Relaxed structures from a DFT study of Cd on Ga's site at the Sb core of the 90° Shockley partial in GaSb (F-43m)

They can include metastable forms and reference structures, such as a clean host or a free molecule. Learned potentials proposed many of the starting structures, and made any amorphous part.

The defect in the dipole's cell (CdGa287Sb288, charge -1), relaxed in r2SCAN:
576
Lattice="21.2393 -21.3152 0.0118 23.7565 21.3152 -0.032 0 0 17.3492" pbc="T T T"
Sb 22.119 -18.207 0.009
Ga 24.594 -17.31 0.008
Sb 24.489 -14.654 0.006
Sb 16.979 -14.63 0.006
Ga 19.487 -13.747 0.008
Ga 26.956 -13.721 0.001
Sb 11.885 -11.081 0.014
Sb 19.446 -11.084 0.007
Sb 26.921 -11.08 0
Ga 21.955 -10.206 0.004
Sb 29.428 -7.567 -0.002
Sb 21.982 -7.546 0.006
Ga 24.489 -6.658 0.003
Ga 31.92 -6.696 0.019
Ga 9.302 -6.616 0.014
Ga 16.984 -6.64 -0.001
Sb 31.977 -4.053 0.027
Sb 9.21 -3.952 0.016
Sb 24.602 -3.999 0.003
Ga 4.145 -3.101 0.016
Ga 19.653 -3.106 0.001
Ga 27.112 -3.102 -0.003
Sb 20.006 -0.46 0.002
Ga 1.228 0.449 0.033
Sb 22.861 3.101 0
Sb 38.356 3.076 0
Sb 15.519 3.234 0
Ga 25.389 4.004 0.002
Ga 40.847 4.022 -0.021
Ga 17.998 4.053 0.003
Sb 33.1 6.63 0.004
Sb 18.07 6.685 0.008
Sb 25.508 6.663 0
Ga 28.032 7.542 0.005
Ga 35.634 7.54 -0.014
Ga 20.555 7.562 0
Sb 13.125 10.183 -0.013
Sb 20.577 10.209 0.004
Sb 28.066 10.208 -0.002
Ga 15.608 11.054 0.032
Ga 23.063 11.107 -0.006
Ga 30.582 11.103 0.009
Sb 23.022 13.763 -0.009
Sb 30.553 13.772 -0.007
Ga 18.049 14.576 -0.015
Ga 25.514 14.656 -0.013
Sb 25.407 17.313 -0.02
Ga 20.393 18.185 -0.019
Sb 3.77 -0.446 0.098
Ga 8.599 0.431 0.076
Ga 33.109 3.943 0.072
Sb 15.576 13.691 0.079
Ga 34.484 -3.239 0.171
Ga 14.947 0.676 0.342
Sb 34.971 -0.674 0.649
Ga 12.658 0.664 1.338
Sb 37.612 -0.664 1.873
Sb 13.226 -3.855 2.001
Sb 11.879 3.155 2.022
Sb 30.628 -11.099 2.146
Ga 13.173 -6.543 2.092
Ga 15.856 -3.043 2.142
Sb 31.065 -0.568 2.129
Ga 26.275 0.452 2.099
Ga 42.501 0.47 2.137
Ga 7.031 4.054 2.119
Ga 14.29 4.148 2.134
Sb 36.918 6.627 2.149
Ga 9.418 7.591 2.096
Sb 21.646 17.291 2.148
Ga 24.115 18.195 2.144
Sb 18.384 -18.192 2.172
Ga 20.873 -17.296 2.178
Sb 20.75 -14.643 2.173
Sb 28.191 -14.623 2.152
Ga 15.678 -13.759 2.174
Ga 23.242 -13.761 2.171
Sb 15.665 -11.079 2.168
Sb 23.196 -11.107 2.17
Ga 33.127 -10.281 2.163
Ga 10.624 -10.155 2.19
Ga 18.185 -10.192 2.178
Ga 25.684 -10.215 2.172
Sb 33.111 -7.657 2.172
Sb 25.702 -7.567 2.171
Sb 10.634 -7.458 2.177
Sb 18.216 -7.523 2.186
Ga 20.743 -6.653 2.178
Ga 28.193 -6.696 2.164
Sb 28.273 -4.051 2.165
Sb 5.454 -3.965 2.193
Sb 20.863 -3.992 2.185
Ga 37.987 -3.27 2.169
Ga 30.75 -3.18 2.183
Ga 23.389 -3.095 2.17
Ga 7.961 -3.018 2.229
Sb 16.411 -0.429 2.243
Sb 23.722 -0.446 2.154
Ga 18.903 0.446 2.204
Ga 5.083 0.458 2.247
Sb 4.596 3.101 2.166
Sb 19.152 3.101 2.174
Sb 26.651 3.099 2.155
Ga 36.962 3.939 2.156
Ga 21.65 3.997 2.172
Ga 29.231 3.954 2.164
Sb 29.307 6.634 2.163
Sb 21.769 6.653 2.169
Sb 14.354 6.757 2.17
Ga 31.851 7.51 2.201
Ga 16.85 7.56 2.176
Ga 24.268 7.558 2.168
Sb 16.856 10.191 2.191
Sb 24.307 10.218 2.165
Sb 31.87 10.207 2.175
Ga 19.331 11.088 2.172
Ga 26.812 11.113 2.164
Sb 19.287 13.734 2.17
Sb 26.787 13.777 2.159
Ga 21.76 14.638 2.159
Ga 29.294 14.686 2.165
Sb 23.767 20.853 2.155
Ga 35.577 -6.78 2.286
Sb 34.38 3.133 2.26
Sb 35.53 -4.149 2.4
Sb 7.675 -0.355 2.413
Cd 33.56 0.53 2.731
Sb 12.668 -0.377 3.869
Ga 12.078 -2.971 4.225
Sb 41.202 -0.46 4.238
Ga 29.855 0.417 4.223
Ga 38.61 0.445 4.165
Ga 10.674 4.108 4.221
Sb 10.658 6.736 4.25
Sb 22.127 -18.205 4.344
Ga 24.602 -17.307 4.347
Sb 24.481 -14.659 4.341
Sb 16.971 -14.648 4.337
Ga 19.481 -13.762 4.341
Ga 26.959 -13.771 4.336
Sb 19.447 -11.1 4.34
Sb 26.905 -11.127 4.336
Ga 29.387 -10.257 4.322
Ga 21.954 -10.218 4.34
Ga 14.397 -10.148 4.327
Sb 21.985 -7.559 4.34
Sb 29.377 -7.628 4.334
Sb 14.411 -7.455 4.302
Ga 31.876 -6.846 4.341
Ga 24.486 -6.662 4.338
Sb 31.857 -4.235 4.335
Sb 24.6 -4.007 4.336
Ga 4.111 -3.115 4.347
Ga 27.104 -3.114 4.331
Sb 3.754 -0.457 4.347
Sb 27.361 -0.46 4.318
Ga 1.245 0.457 4.322
Sb 30.471 3.039 4.348
Sb 15.439 3.1 4.277
Sb 22.875 3.101 4.336
Sb 38.314 3.101 4.305
Sb 8.207 3.228 4.322
Ga 17.926 3.982 4.336
Ga 25.406 3.999 4.324
Ga 40.835 4.002 4.302
Sb 18.039 6.636 4.342
Sb 25.524 6.665 4.328
Ga 20.528 7.529 4.335
Ga 35.634 7.523 4.33
Ga 13.13 7.601 4.337
Ga 28.049 7.556 4.325
Sb 13.119 10.222 4.343
Sb 20.562 10.182 4.333
Sb 28.092 10.232 4.326
Ga 23.048 11.091 4.333
Ga 30.613 11.149 4.334
Sb 23.009 13.748 4.327
Sb 30.62 13.837 4.325
Ga 18.049 14.598 4.349
Ga 25.499 14.641 4.324
Sb 25.383 17.297 4.314
Ga 20.399 18.206 4.31
Sb 11.885 -11.093 4.353
Ga 16.957 -6.602 4.353
Ga 9.387 -6.494 4.355
Sb 39.21 -4.071 4.36
Sb 17.044 -3.931 4.363
Sb 9.412 -3.784 4.357
Ga 19.618 -3.085 4.35
Sb 19.986 -0.439 4.425
Ga 15.152 0.429 4.391
Ga 22.536 0.451 4.362
Ga 33.102 3.925 4.433
Sb 33.094 6.62 4.413
Ga 15.62 11.035 4.366
Sb 15.599 13.66 4.405
Ga 34.258 -3.277 4.601
Ga 8.79 0.662 4.688
Sb 33.745 -0.724 5.231
Ga 11.072 0.652 5.692
Sb 31.081 -0.692 6.291
Sb 37.638 -0.504 6.421
Ga 42.483 0.453 6.406
Sb 11.821 3.14 6.369
Ga 9.43 7.572 6.44
Sb 18.36 -18.206 6.505
Ga 20.856 -17.311 6.512
Sb 20.739 -14.654 6.514
Sb 28.189 -14.615 6.52
Ga 23.235 -13.772 6.513
Ga 15.703 -13.743 6.505
Sb 15.673 -11.071 6.491
Sb 23.187 -11.116 6.512
Sb 30.632 -11.108 6.488
Ga 33.118 -10.253 6.525
Ga 10.623 -10.16 6.521
Ga 18.195 -10.197 6.506
Ga 25.677 -10.227 6.503
Sb 25.689 -7.58 6.509
Sb 33.109 -7.63 6.534
Sb 10.632 -7.465 6.522
Sb 18.227 -7.534 6.503
Ga 20.751 -6.659 6.507
Ga 28.181 -6.723 6.505
Ga 13.168 -6.548 6.492
Sb 28.23 -4.084 6.511
Sb 5.427 -4.001 6.505
Sb 20.872 -4.002 6.504
Sb 13.214 -3.857 6.481
Ga 30.715 -3.293 6.493
Ga 37.953 -3.168 6.508
Ga 23.399 -3.104 6.507
Ga 7.921 -3.047 6.504
Sb 23.739 -0.456 6.523
Ga 26.244 0.473 6.504
Sb 4.596 3.114 6.506
Sb 19.129 3.089 6.508
Sb 26.63 3.115 6.503
Ga 14.307 4.003 6.462
Ga 21.642 3.984 6.5
Ga 29.193 3.989 6.48
Ga 37.039 3.984 6.518
Ga 7.042 4.066 6.518
Sb 21.762 6.645 6.502
Sb 14.332 6.652 6.484
Sb 29.289 6.66 6.504
Sb 36.951 6.656 6.496
Ga 16.819 7.523 6.51
Ga 24.266 7.542 6.496
Ga 31.819 7.561 6.543
Sb 16.844 10.164 6.532
Sb 24.303 10.203 6.498
Sb 31.858 10.239 6.517
Ga 19.327 11.056 6.503
Ga 26.809 11.093 6.495
Sb 19.298 13.701 6.499
Sb 26.775 13.756 6.489
Ga 21.76 14.643 6.493
Ga 29.278 14.656 6.488
Sb 21.652 17.301 6.481
Ga 24.123 18.206 6.483
Sb 23.795 20.868 6.456
Ga 35.603 -6.823 6.592
Ga 15.808 -3.003 6.556
Sb 7.335 -0.432 6.609
Ga 18.673 0.45 6.584
Ga 4.855 0.452 6.552
Sb 34.526 3.053 6.63
Sb 35.571 -4.201 6.663
Sb 16.069 -0.345 6.739
Ga 35.216 0.473 7.017
Sb 11.07 -0.41 8.2
Ga 38.897 0.426 8.534
Sb 14.442 -7.515 8.638
Ga 11.708 -3.002 8.551
Sb 27.532 -0.459 8.609
Sb 41.385 -0.469 8.617
Ga 30.117 0.437 8.558
Sb 30.475 3.081 8.638
Ga 10.688 4.086 8.557
Sb 10.65 6.712 8.607
Ga 13.135 7.553 8.649
Sb 25.408 17.313 8.65
Sb 22.121 -18.207 8.681
Ga 24.596 -17.31 8.682
Sb 24.49 -14.653 8.68
Sb 16.972 -14.64 8.679
Ga 19.482 -13.752 8.684
Ga 26.956 -13.72 8.676
Sb 11.88 -11.096 8.692
Sb 19.443 -11.089 8.682
Sb 26.922 -11.079 8.675
Ga 14.403 -10.193 8.665
Ga 21.952 -10.208 8.68
Ga 29.415 -10.21 8.656
Sb 29.429 -7.566 8.673
Sb 21.981 -7.548 8.683
Ga 24.488 -6.659 8.68
Ga 31.923 -6.701 8.696
Ga 9.3 -6.616 8.69
Ga 16.98 -6.646 8.675
Sb 31.969 -4.052 8.696
Sb 39.205 -4.104 8.651
Sb 9.209 -3.952 8.691
Sb 17.1 -3.985 8.67
Sb 24.601 -3.998 8.684
Ga 4.146 -3.1 8.687
Ga 19.65 -3.109 8.678
Ga 27.111 -3.101 8.677
Sb 20.003 -0.461 8.68
Ga 1.23 0.449 8.698
Ga 8.599 0.43 8.749
Ga 22.516 0.454 8.665
Sb 8.27 3.108 8.656
Sb 22.86 3.101 8.674
Sb 38.351 3.057 8.671
Sb 15.519 3.233 8.674
Ga 33.079 3.905 8.733
Ga 25.389 4.005 8.671
Ga 40.845 4.013 8.658
Ga 17.999 4.052 8.676
Sb 33.096 6.603 8.694
Sb 18.07 6.684 8.679
Sb 25.505 6.663 8.674
Ga 28.029 7.54 8.674
Ga 35.627 7.521 8.663
Ga 20.555 7.561 8.672
Sb 13.127 10.178 8.66
Sb 20.577 10.207 8.676
Sb 28.065 10.207 8.672
Ga 15.615 11.034 8.706
Ga 23.063 11.106 8.666
Ga 30.578 11.106 8.688
Sb 23.023 13.762 8.661
Sb 30.551 13.774 8.669
Ga 18.055 14.571 8.66
Ga 25.514 14.655 8.659
Ga 20.4 18.18 8.654
Sb 3.772 -0.446 8.768
Sb 15.589 13.666 8.752
Ga 34.475 -3.265 8.869
Ga 14.945 0.675 9.015
Sb 35.011 -0.691 9.422
Ga 12.657 0.663 10.012
Sb 37.654 -0.664 10.6
Sb 13.224 -3.858 10.675
Sb 11.879 3.154 10.697
Sb 18.392 -18.193 10.845
Sb 20.754 -14.641 10.848
Sb 28.192 -14.623 10.826
Ga 15.655 -13.798 10.85
Ga 23.246 -13.756 10.846
Sb 15.649 -11.108 10.843
Sb 23.202 -11.101 10.844
Sb 30.63 -11.1 10.82
Ga 33.13 -10.289 10.837
Ga 25.692 -10.204 10.846
Sb 33.116 -7.665 10.845
Sb 25.716 -7.553 10.846
Ga 28.211 -6.674 10.839
Ga 13.17 -6.547 10.767
Sb 28.302 -4.018 10.842
Ga 38.01 -3.283 10.848
Ga 23.386 -3.095 10.849
Ga 15.853 -3.045 10.816
Sb 31.1 -0.501 10.806
Sb 23.719 -0.445 10.834
Ga 26.27 0.456 10.778
Ga 42.521 0.47 10.801
Sb 4.597 3.101 10.84
Sb 19.152 3.101 10.849
Sb 26.641 3.102 10.831
Ga 36.933 3.85 10.835
Ga 21.65 3.998 10.846
Ga 29.217 3.96 10.838
Ga 7.032 4.054 10.793
Ga 14.29 4.145 10.808
Sb 29.299 6.637 10.838
Sb 36.883 6.564 10.825
Sb 21.767 6.654 10.843
Sb 14.355 6.753 10.844
Ga 9.419 7.589 10.771
Ga 24.266 7.559 10.842
Sb 24.305 10.219 10.84
Ga 19.334 11.083 10.846
Ga 26.811 11.112 10.838
Sb 19.293 13.729 10.843
Sb 26.786 13.777 10.833
Ga 21.766 14.634 10.833
Ga 29.291 14.689 10.839
Sb 21.655 17.286 10.82
Ga 24.122 18.193 10.817
Sb 23.781 20.852 10.823
Ga 20.88 -17.294 10.851
Ga 10.621 -10.161 10.864
Ga 18.174 -10.209 10.853
Sb 10.632 -7.462 10.852
Sb 18.209 -7.536 10.861
Ga 20.737 -6.659 10.854
Sb 5.452 -3.963 10.866
Sb 20.859 -3.996 10.862
Ga 30.799 -3.159 10.868
Ga 7.961 -3.017 10.903
Sb 16.407 -0.431 10.918
Ga 18.897 0.446 10.879
Ga 5.085 0.458 10.919
Ga 31.844 7.504 10.878
Ga 16.852 7.551 10.852
Sb 16.862 10.18 10.867
Sb 31.867 10.202 10.851
Ga 35.592 -6.822 10.956
Sb 34.285 3.006 10.963
Sb 35.563 -4.192 11.058
Sb 7.675 -0.355 11.087
Ga 33.546 0.438 11.307
Sb 12.666 -0.378 12.543
Ga 12.076 -2.972 12.898
Sb 41.252 -0.464 12.91
Ga 29.879 0.439 12.935
Ga 38.686 0.451 12.864
Ga 10.674 4.106 12.895
Sb 10.658 6.734 12.924
Sb 22.131 -18.203 13.018
Ga 24.606 -17.305 13.021
Sb 16.973 -14.651 13.012
Sb 24.484 -14.656 13.015
Ga 19.483 -13.761 13.014
Ga 26.961 -13.767 13.01
Sb 11.881 -11.105 13.025
Sb 19.448 -11.1 13.014
Sb 26.909 -11.122 13.01
Ga 29.391 -10.253 12.995
Ga 14.392 -10.158 13.001
Ga 21.957 -10.216 13.013
Sb 21.989 -7.557 13.014
Sb 29.383 -7.622 13.008
Sb 14.407 -7.463 12.975
Ga 31.884 -6.849 13.013
Ga 24.492 -6.658 13.012
Ga 16.954 -6.607 13.026
Ga 9.385 -6.493 13.028
Sb 31.879 -4.234 13.014
Sb 39.225 -4.08 13.04
Sb 24.608 -4.002 13.009
Sb 17.04 -3.935 13.037
Sb 9.41 -3.784 13.031
Ga 4.112 -3.114 13.023
Ga 19.613 -3.086 13.024
Ga 27.115 -3.108 13.009
Sb 3.759 -0.456 13.021
Sb 27.383 -0.454 12.985
Ga 1.252 0.459 12.995
Ga 22.527 0.453 13.036
Sb 15.438 3.099 12.952
Sb 22.873 3.103 13.012
Sb 30.442 3.058 13.038
Sb 38.326 3.094 12.986
Sb 8.207 3.228 12.997
Ga 17.926 3.981 13.012
Ga 25.403 4.003 13.004
Ga 40.846 4.004 12.974
Sb 18.039 6.634 13.021
Sb 25.52 6.668 13.004
Ga 20.528 7.529 13.011
Ga 35.63 7.507 13.006
Ga 13.131 7.597 13.011
Ga 28.045 7.556 13.004
Sb 13.122 10.218 13.018
Sb 20.563 10.18 13.01
Sb 28.09 10.232 13.001
Ga 15.625 11.022 13.042
Ga 23.048 11.09 13.01
Ga 30.609 11.153 13.006
Sb 23.011 13.747 13.004
Sb 30.617 13.84 12.998
Ga 18.059 14.59 13.023
Ga 25.5 14.64 12.999
Sb 25.385 17.296 12.99
Ga 20.415 18.197 12.985
Sb 19.98 -0.44 13.099
Ga 15.15 0.429 13.066
Ga 33.068 3.894 13.147
Sb 33.093 6.594 13.078
Sb 15.61 13.645 13.082
Ga 34.292 -3.295 13.223
Ga 8.789 0.661 13.363
Sb 33.8 -0.702 13.749
Ga 11.071 0.652 14.367
Sb 31.15 -0.67 14.963
Sb 11.821 3.14 15.044
Sb 37.689 -0.501 15.079
Ga 42.506 0.458 15.087
Ga 14.306 4.003 15.137
Ga 9.43 7.573 15.114
Sb 23.809 20.868 15.132
Sb 18.366 -18.202 15.18
Ga 20.861 -17.308 15.185
Sb 20.743 -14.65 15.187
Sb 28.19 -14.614 15.194
Ga 23.238 -13.768 15.186
Ga 15.706 -13.741 15.18
Sb 15.675 -11.069 15.165
Sb 23.192 -11.112 15.185
Sb 30.633 -11.107 15.161
Ga 33.119 -10.253 15.197
Ga 10.624 -10.159 15.191
Ga 18.196 -10.195 15.18
Ga 25.682 -10.22 15.177
Sb 25.698 -7.572 15.182
Sb 33.111 -7.63 15.209
Sb 10.632 -7.464 15.193
Sb 18.228 -7.533 15.176
Ga 20.752 -6.658 15.18
Ga 28.191 -6.71 15.18
Ga 13.167 -6.547 15.164
Sb 28.255 -4.068 15.184
Sb 5.426 -4 15.181
Sb 20.873 -4.001 15.176
Sb 13.213 -3.857 15.154
Ga 30.748 -3.273 15.17
Ga 37.96 -3.168 15.18
Ga 23.399 -3.102 15.178
Ga 7.921 -3.047 15.179
Ga 15.807 -3.003 15.229
Sb 23.74 -0.455 15.189
Ga 4.854 0.452 15.23
Ga 26.246 0.473 15.17
Sb 4.596 3.114 15.182
Sb 19.128 3.089 15.185
Sb 26.628 3.116 15.183
Ga 21.641 3.985 15.176
Ga 29.189 3.991 15.191
Ga 37.041 3.987 15.193
Ga 7.042 4.067 15.193
Sb 21.762 6.646 15.179
Sb 14.332 6.652 15.16
Sb 29.289 6.662 15.182
Sb 36.954 6.658 15.171
Ga 16.819 7.524 15.189
Ga 24.266 7.543 15.175
Ga 31.819 7.563 15.207
Sb 16.843 10.166 15.214
Sb 24.303 10.204 15.175
Sb 31.858 10.24 15.181
Ga 19.327 11.055 15.18
Ga 26.809 11.094 15.172
Sb 19.299 13.699 15.178
Sb 26.775 13.757 15.166
Ga 21.762 14.642 15.171
Ga 29.278 14.656 15.163
Sb 21.655 17.3 15.163
Ga 24.127 18.205 15.16
Ga 35.602 -6.814 15.252
Sb 35.571 -4.192 15.32
Sb 7.334 -0.432 15.286
Ga 18.67 0.45 15.259
Sb 34.53 3.049 15.306
Sb 16.067 -0.345 15.414
Ga 35.264 0.466 15.607
Sb 11.071 -0.409 16.876
Ga 11.709 -3.001 17.225
Ga 38.909 0.443 17.211
Ga 10.688 4.088 17.232
Ga 14.409 -10.182 17.338
Ga 29.413 -10.21 17.329
Sb 14.445 -7.506 17.31
Sb 39.198 -4.101 17.331
Sb 17.102 -3.981 17.343
Sb 27.529 -0.461 17.266
Sb 41.391 -0.463 17.288
Ga 30.116 0.424 17.265
Ga 22.52 0.455 17.336
Sb 8.27 3.109 17.331
Sb 30.503 3.073 17.325
Sb 10.65 6.714 17.282
Ga 13.134 7.557 17.324
